| crystal | space group | system | theory | remark | result |
|---|---|---|---|---|---|
| a regular Si-Si bond near the interface of SiO2 on Si(001) (model 3) | - | 1.6 Å into the Si from interface 1, total charge 0, reaction: Si-Si + H2S → Si-SH + H-Si | r²SCAN+rVV10 | one path at one site in one model; an end point may not be fully relaxed; not checked against measurements | energy of the initial state relative to the neutral site alone and H2S in the gas 0.41 eV |
| Ti | P6₃/mmc, no. 194 | vacancy-assisted Os migration, substituting for Ti, as a complex with a vacant Ti site | RPBE on r²SCAN geometries | the same calculation in r2SCAN missed its lab check on differences between solutes; a lower path may be missing | activation energy of diffusion with equilibrium vacancies 2.71 eV; activation energy of diffusion at a fixed vacancy concentration 0.63 eV |
| m-HfO₂(1̄11) surface without adsorbates | - | band of the C-H stretch of CH3 bonded to Si (one mode per cell) at the reacting site after the step SiMe2(NMe2)2 → SiMe2(NMe2)* + NMe2*, 1.3 nm² surface cell | rev-vdW-DF2 | not checked against measurements; the product may have lower forms | infrared intensity (per cell, field normal to the surface) 0.3 km/mol |
| TaC | Fm3̄m, no. 225 | freestanding nanowire (growth direction [110], diameter 0.6 nm), 8 atoms per unit cell, composition Ta₄C₄ | DFT (r2SCAN) | - | share of the bulk's bonds lost in the ideal cut (bonds of up to 2.68 Å) 33 %; share of undercoordinated atoms in the ideal cut 100 % |
| the reaction PF3* → PF2* + F* on Al-terminated NiAl(100) | - | - | optB88-vdW//rev-vdW-DF2 | the same calculation in rev-vdW-DF2 missed its lab check; further bonds break past the saddle | activation barrier from the adsorbed reactant 0.06 eV; energy of the transition state relative to the gas-phase reactant -2.36 eV |
| Mo/o-ZrO₂/Mo stack in short circuit ((001)-oriented Pca2_1 film, (110)-oriented metal) | - | 8 cation planes thick, bcc Mo strained to fit the film, abrupt single-domain model, polarization counted from cubic fluorite, with 1/2 O removed and 1/2 F added for each outermost cation at its top interface, at the bottom electrode | LDA on r²SCAN+rVV10 geometries | the same calculation in r2SCAN+rVV10 missed its lab check; includes any change in the interface's bonding | change in the electron barrier on polarization switching (pointing away from the electrode minus toward it) 0.02 eV |
| amorphous Ga2O3 | - | O atom (bonded to 3 Ga at 1.88 to 1.93 Å), defect-free, quenched sample 5 | r²SCAN with semicore states | such values missed their lab check; a learned potential made the glass | quadrupole coupling C_Q of ¹⁷O 5.03 MHz |
| Al(CH₃)₂Cl adsorbed on Al-terminated γ-TiAl(110) precovered with 17.5 F per nm² | - | supercell area of 1.37 nm² | rev-vdW-DF2 | the surface itself rearranges; the layer has a lower arrangement that the search missed; may include a further rebuilding of the surface | shortest bond from adsorbate Al to surface Al 3.07 Å; shortest bond from adsorbate Cl to surface Al 2.43 Å; Al-C bond length within the adsorbate 1.95 Å; Al-Cl bond length within the adsorbate 2.33 Å |
| α-Al₂O₃ | - | Te replacing O (Te_O), total magnetic moment 1 μB for q = -1 and 0 μB for q = -2 | HISS | one charge is never the lowest (negative U); such values missed their lab check | vertical photoionization energy (electron release from charge -2) 2.93 eV; vertical emission energy if radiative (hole capture at charge -2) 6.51 eV |
| diffusion of the pair of substitutional P and a vacancy on Ti sites in bulk C54 TiSi2 | - | - | DFT (PBEsol) | not checked against measurements; the defect's lowest form includes an antisite, and might come apart; a path might leave an antisite behind | migration barrier 2.65 eV |
| sphalerite-type AlN with 18.8% Mg occupancy of the cation sites and a compensating vacancy fraction of 6.25% on the N sites | - | zero pressure, one Al₃₉Mg₉N₄₅ SQS | HSE06 on r²SCAN+rVV10 geometries | not checked against measurements | highest filled level relative to the wurtzite phase's (aligned at the anions) 0.09 eV; lowest empty level relative to the wurtzite phase's (aligned at the anions) 0.16 eV |
| w-AlN | - | Mg–C defect pair (Mg_Al–C_N), charge +1, spin 1/2, about C1 symmetry, nucleus: C with 1 N at 1.59 Å, 3 Al at 1.93 to 2.25 Å and 1 Mg at 2.37 Å, part of the defect and with the most spin | DD-PBE0 on HSE06 geometries | this charge is never the stable one | isotropic ¹³C hyperfine coupling a 62.4 MHz; axial ¹³C hyperfine coupling b (A∥ = a + 2b) 61.3 MHz; net spin on the atom (in its Voronoi cell) 0.659 electrons |
| atomic O adsorbed on Si-terminated HfSi(210) (axes b < c < a) | - | - | rev-vdW-DF2 | this method missed its lab check | formation energy (against H2O(g) and H2(g)) -1.77 eV |
| short-circuited MoSi₂(110)/wurtzite Al₀.₈₆B₀.₁₄N(0001)/MoSi₂(110) capacitor | - | 8 cation planes thick, ordered alloy with zigzag chains of the rarer cation, tetragonal MoSi2 strained to fit the film, abrupt single-domain model | r²SCAN+rVV10 | not checked against measurements; an electrode reconstructed | out-of-plane zero-field polarization of the structure in the film's middle (counted from the layered hexagonal structure) 137.7 μC/cm²; electric displacement field in the film's middle 136.7 μC/cm²; out-of-plane strain in the film's middle (relative to the bulk at the same in-plane lattice) 0.0 % |
| BP (F-43m) with Se on 1.56% of the P sites (6.7×10²⁰ cm⁻³) | - | periodic array of neutral dopants, at the undoped r2SCAN lattice, no spin-orbit coupling | HSE06 on r²SCAN geometries | this method missed its lab check | calculated change in the band gap on doping (between the host-like band edges) -0.036 eV |
| ordered AlSb₀.₇₅As₀.₂₅ | P4̄3m, no. 215 | W replacing Al (W_Al), alloy with an ordered atomic arrangement | hybrid DFT (HSE06) | - | highest stable charge 1 e; lowest stable charge 0.00 e |
| amorphous multicomponent oxide with In, Ga and Zn cations in a mole ratio of 3:1:1 | - | O atom (bonded to 3 In at 2.09 to 2.19 Å), defect-free, melt-quenched sample 6 | LAK on r²SCAN geometries | such values missed their lab check; a learned potential made the glass | quadrupole coupling C_Q of ¹⁷O 3.84 MHz |
| β-Si3N4(0001) with 6.0 NH2 and 6.0 NH per nm² | - | band of the scissor of NH2 bonded to Si (one mode per cell) at the reacting site before the step N-HfCl3* + N2H4 → N-HfCl2(NHNH2)* + HCl (earlier: HfCl4 binds at N-H and loses Cl as HCl), 1.5 nm² cell | rev-vdW-DF2 | such values missed their lab check in r2SCAN+rVV10 | harmonic wavenumber 1509 cm-1 |
| reaction Ru(cymene)(tmm)* + O* → Ru(cyclo[C(C(CH3)2)CHCHC(CH3)CHCH])(tmm)* + OH* on Ru(0001) precovered with 7.5 O per nm² | - | 1.59 nm² cell, cymene: p-cymene, tmm: trimethylenemethane | harmonic transition-state theory on rev-vdW-DF2 | this method missed its lab check on clean surfaces' barriers; may be too fast, as any rise to the separated fragments isn't counted | log10 of the forward rate constant in s⁻¹ (200 °C, per site at unit coverages) 1.0; log10 of the forward rate constant in s⁻¹ (300 °C, per site at unit coverages) 3.2; log10 of the forward rate constant in s⁻¹ (400 °C, per site at unit coverages) 4.8 |
| the aqueous cleavage of the Si-Si bond of SiH(SiH3)F-SiH3 (a cluster model of silicon) by acid hydrolysis with H3O⁺ | - | 3 further explicit waters, etchant at 1 mol/L, associative path | LC-ωPBE-D3(BJ)/SMD//B3LYP-D4 | this method missed its lab check; no saddle was found, so a constrained structure stands in for it; probably too high, as the hydronium must stay beside the bond | Gibbs energy of the first transition state relative to the separated reactants (Si-O forms, 25 °C) 74.2 kJ/mol |
| amorphous ZnSnO3 | - | reaction Zn-O + HF → Zn-F + H-O of one molecule with one Zn-O bond, at one 2.07 Å bond picked for a low transition state, with the attacked Zn bonded to 4 O, and the leaving O to 3 Zn and 1 Sn at angles of 97°, 111° and 125° to the bond | PBE0-D3(BJ) on r²SCAN+rVV10 geometries | the same calculation in r2SCAN+rVV10 missed its lab check on reaction energies; a learned potential made the glass; other bonds change too; the search is unsure in glasses with a metal; the molecule falls apart with no barrier; includes a lasting rearrangement of the glass | reaction energy (from the free gas and the empty glass, negative if favourable) -0.55 eV |
| gallium zinc oxide (amorphous, 1 Ga per 2 Zn) | - | Zn atom (with a share of the trapped electrons; neighbours O at 1.93, 2.02 and 2.17 Å; nearest metal Zn at 2.43 Å; 1.61 Å from the defect) at an O vacancy with one H 2.6 Å away (charge -1; as H on metal; the missing O was bonded to 4 Zn; the metals nearest to the vacant site are Zn at 1.5 Å, Zn at 1.6 Å, Zn at 1.8 Å, Zn at 2.1 Å and Zn at 3.5 Å) | HSE06 on r²SCAN geometries | such values missed their lab check; a learned potential made the glass; metals trap two of the electrons, and in HSE06 such forms are almost never as stable as charge +1 | quadrupole coupling C_Q of ⁶⁷Zn 28.9 MHz; field-gradient asymmetry η 0.56 |
| interstitial-type Si defect near the boundary of a SiO₂ layer on Si₃N₄ | - | 6.6 Å into the amorphous Si3N4 from interface 2, bonded to 4 N at charge +4, bonded to 1 H + 2 N + 1 Si at charge -2, Fermi level at the VBM of amorphous Si3N4, against Si | hybrid DFT (HSE06) | one site in one model; its rebonding leaves an atom further out short of a bond; the defect moves or rebonds away from this site; not converged with the cell's size; not checked against measurements | formation energy (charge +2) -3.64 eV; formation energy (charge +1) -1.51 eV |
| gallium zinc oxide (amorphous, 1 Ga per 5 Zn) | - | O atom (bonded to 3 Zn; to 1 Ga and 3 Zn without the defect; 2.12 Å from the defect) at interstitial H (charge -1; as a hydroxyl; nearest metals Ga at 2.4 Å, Zn at 2.4 Å, Zn at 2.8 Å, Zn at 3.0 Å and Zn at 3.1 Å) | HSE06 on r²SCAN geometries | such values missed their lab check; a learned potential made the glass; metals trap two of the electrons, and in HSE06 such forms are almost never as stable as charge +1; includes a lasting rearrangement of the glass; the sign means little, as η is near 1 | quadrupole coupling C_Q of ¹⁷O -2.01 MHz |